DFT results

* ordered CdS₀.₂Se₀.₂Te₀.₆ in R3m, #160, (112̄0) slab, 6.7 Å slab: HSE06 calculated band gap 2.28 eV
* Tl2Cu2ZrS4 in C2/m, (010) surface, 5.6 Å film: r2SCAN surface energy 0.47 J/m²
* ordered MoS₀.₅SeTe₀.₅ in P3m1, #156: r2SCAN+rVV10 lattice constant a 3.329 Å, lattice constant c 13.18 Å
* BaCd, (110) surface slab, with a thickness of about 9 Å: LDA work function 2.80 eV
* AlB3As4 in R3m: HSE06 calculated smallest direct gap 1.627 eV
* Cs3TeO4F in P-43m, As substituting for O, 1 in 16: TASK net spin moment of the cell 0.999 μB, largest spin moment on one atom 0.405 μB
* 1T-TiS₂, silicon replacing sulfur (Si_S), site fraction 1/18: r2SCAN+rVV10 lattice constant a 3.395 Å, lattice constant c 5.648 Å, mean distance from the doped site to its 3 nearest neighbours 2.349 Å, change in volume per atom -2.480 %
* ordered TiIn₀.₅Al₀.₅ in P4/mmm, #123, molybdenum replacing titanium (Mo_Ti), site fraction 1/16: r2SCAN density of states within about 0.4 eV of the Fermi level 0.722 states/eV per atom
* Sr₃SiO in Pnma, #62, tin replacing silicon (Sn_Si), site fraction 1/8: r2SCAN+rVV10 (remark: doubtful: it includes the strain energy of another functional's geometry) substitution energy -0.91 eV
* Pd₂Cu₃Ga₈ in Cmmm, #65: PET-OMat-S (machine-learned potential) (remark: doubtful: it relaxed to a cell whose proportions differ from the given one's by over 8%) shear modulus (Hill average) 12.49 GPa, Young's modulus (Hill average) 35.67 GPa, Poisson's ratio (Hill average) 0.428, longitudinal speed of sound in a polycrystal 3.650 km/s, transverse speed of sound in a polycrystal 1.296 km/s, elastic Debye temperature 172.2 K
* Mg₂₆MnSe₂₇ in F4̄3m, #216: r2SCAN largest spin moment on one atom 4.468 μB
* Ta₃NbRu₅Co in Cm, #8: r2SCAN density of states within about 0.4 eV of the Fermi level 0.541 states/eV per atom, energy of mixing from Nb4Ru5Co and Ta4Ru5Co in the C2/m structure 3.731 meV/atom